| crystal | method | remark | activation energy including any defect formation [eV] |
|---|---|---|---|
| intragranular diffusion of Ni in bulk Rh | DFT-r2SCAN | this method missed its lab check | 3.44 |